Computed values

| Compound | Space group | Functional | Result |
|---|---|---|---|
| NaTlBeCl4 | P21/m | r2SCAN+rVV10 | mean atomic volume 23.8 Å³ per atom |
| BaSr2Sc2O6 | I4/mmm, #139 | r2SCAN meta-GGA | shear modulus 48.0 GPa; Young's modulus 125 GPa; Poisson ratio 0.31; density 4.77 g/cc; K 108 GPa; universal elastic anisotropy index 1.0 |